At the r2SCAN level, SrCa2Cd in P4mm shows a ρ_0 × λ (∥ c) of 16.90 10⁻¹⁶ Ω m².
At the HSE06 level, layered LiMoO2 in R-3m (at p = 2 GPa) shows a mean atomic volume of 8.7 Å^3/atom.
According to PET-OMat-S (machine-learned potential), CaMgPtGe2 in I-4m2 has a lowest zone-center optical phonon frequency (negative if imaginary) of 77.04 1/cm.
According to r2SCAN+D3(BJ), GeSn2S5Se in P3m1 has a formation energy per atom of -0.47 eV per atom.
At the MS1 level, Pd4CuIn in P3m1 (on the lattice of Ag4CuIn) (remark: doubtful: the cells may be in different spin or electronic states, so their differences needn't come from the stated change) shows a DOS within ~0.2 eV of E_F of 1.096 states/eV per atom.
At the r2SCAN level, Ir3Zn in Pmmm shows a λ of 0.374 and an electron mean free path λ (300 K) of 5.919 nm.
According to HSE06, Sr2IrCuN2 in Pmmm has a formation energy per atom of -0.49 eV per atom.
According to MACE-MPA-0 (machine-learned potential), TiNb3 in Fm-3m has an incompressibility of 133 GPa.
According to HSE06, SrSbBiO6 in P312 (uniaxial strain ε = -1.5% along [11-20]) has a theoretical minimum direct band gap of 3.501 eV.
According to HSE06, La2PtAuZn4 in Amm2 has a theoretical VBM–CBM gap of 0.00 eV.
According to PBEsol, WHfVO6 in P312 (remark: not the ground state) has a DOS within ~0.2 eV of E_F of 0.231 states/eV per atom, a spin polarisation near the Fermi level of 42.91 % and a maximum atom-resolved spin moment of 1.706 Bohr magnetons.
At the r2SCAN level, Sr2CuAg in P4/mmm shows a DOS within ~0.2 eV of E_F of 0.748 states/eV per atom, an average v_F of 5.046 10⁵ m/s, a polarization-averaged intraband plasma energy of 5.429 eV, an intraband plasma energy for polarisation parallel to the basal plane of 5.394 eV, a c-axis Drude plasma frequency of 5.499 eV and an orientation-averaged ρλ product of 11.56 10⁻¹⁶ Ω m².
At the r2SCAN-L level, Sc2Se3 in R-3 shows a mean atomic volume of 24.5 Å^3/atom.
At the SOGGA level, SnGe5 in P-4m2 shows a theoretical VBM–CBM gap of 0.00 eV.
At the optB88-vdW level, Sr4Pd4SbAs3 in Imm2 shows a mean atomic volume of 25.2 Å^3/atom.
At the PBEsol level, Ca2CuO4 in I4/mmm shows a theoretical VBM–CBM gap of 0.00 eV.
At the PBE0+SOC level, Al3B2Sb5 in R3m shows a theoretical minimum direct band gap of 0.702 eV.
According to GFN1-xTB (tight binding), Be4CdTe5 in I-4m2 (uniaxial strain ε = +1.6% along [001]) has an E(ε) − E(0) of 1.582 meV/atom and a σ_uniaxial (tensile > 0) of 1.352 GPa.
At the vdW-DF2 level, WGeSi in P4/mmm shows an incompressibility of 144 GPa.
At the PBEsol level, NaLiH4O2BrI in Pm (at p = 2 GPa) shows a mean atomic volume of 14.1 Å^3/atom.
At the HSE06 level, GdSnAl3 in I4mm shows a DOS within ~0.2 eV of E_F of 0.474 states/eV per atom, a spin polarisation near the Fermi level of 24.94 % and a maximum atom-resolved spin moment of 7.216 Bohr magnetons.
According to SCAN+rVV10, Ga3AlSbAs3 in P3m1 has a mean atomic volume of 24.1 Å^3/atom.
According to r2SCAN+D3(BJ), W4Se3S3Te2 in P1 has an electron effective mass m* of 0.52 mₑ.
According to MACE-MPA-0 (machine-learned potential), Cs2Mg2Si2O7 in P-31m has an incompressibility of 100 GPa.